DFT results

| Compound | Space group | Functional | Remark | Formation energy [eV/atom] |
|---|---|---|---|---|
| MoPtNi2 | Pmm2 | GAM | - | -0.03 |
| Ti4ZnAlN2 | P-6m2 | TM | - | -1.16 |
| In3V2NiSe6 | P-62m | HSE06 | - | -0.52 |
| BaAu2Al3 | P6/mmm | r²SCAN | - | -0.54 |
| KRbMg2Bi2 | P4mm | LAK | - | -0.48 |
| YScAs2 | R-3m | PBEsol | - | -1.49 |
| HfZrS3Te | P3m1 | PET-MAD-S 1.6 (machine-learned potential) | doubtful: it includes the strain energy of another functional's geometry | -1.63 |
| Sc6InN7 | R-3 | PBEsol | - | -1.73 |
| SnGe2SiS8 | P-4 | AM05 | doubtful: it includes the strain energy of another functional's geometry | -0.36 |
| Sc2AlIn | Fm-3m | PBEsol | - | -0.45 |
| BaMgPt2Al | I-4m2 | PET-MAD-S 1.6 (machine-learned potential) | - | -0.95 |
| MgAg2SnTe4 | I-42m | AM05 | doubtful: it includes the strain energy of another functional's geometry | -0.27 |
| Li3ClIBr | Cc | r²SCAN | - | -1.79 |
| Ti4LiCu | Cmmm | HSE06 | - | 0.04 |
| Ba2RuSnO6 | P4/mmm | MACE-MPA-0 (machine-learned potential) | - | -2.08 |
| FeRhAl2 | P4/mmm | HSE06 | - | -0.61 |
| NaGaTe2 | I4/mcm | SCAN | doubtful: it includes the strain energy of another functional's geometry | -0.66 |
| PdAgO2 | R-3m | TM | - | -0.29 |
| NaCu2PSe2S2 | Fmm2 | PET-OMAD-S (machine-learned potential) | - | -0.42 |
| BaTa2F6 | P-31m | PET-MAD-S 1.6 (machine-learned potential) | doubtful: it relaxed to a cell whose proportions differ from the given one's by over 8% | -2.89 |
| BaSr3Pt2I2 | Pm | HSE06 | - | -1.21 |
| Y2HfNbSi2 | P-4m2 | r2SCAN+D3(BJ)-ATM | - | -0.71 |
| Hf2MoN | Immm | r2SCAN+SOC | - | -0.69 |
| Cs3O4F | I4/mmm | MS-B86bl | - | -1.12 |
| BaSb2O6 | Pbam | HSE06 | - | -1.82 |
| Ga5AlP2As4 | R3 | GAM | - | -0.23 |
| SrGa2 | P6/mmm | r²SCAN | - | -0.61 |
| TiSiC2 | P63mc | LDA | - | -0.10 |
| SrAl2Te4 | I422 | PBEsol | - | -0.80 |
| Mg4Sc4ZnAg | Cmmm | PBEsol | doubtful: it relaxed to a cell whose proportions differ from the given one's by over 8% | -0.14 |
| Zr4PdHg | P4/mmm | SevenNet-l3i5 (machine-learned potential) | - | -0.33 |
| Na2AuBr | Fm-3m | vdW-DF3-opt2 | - | -0.85 |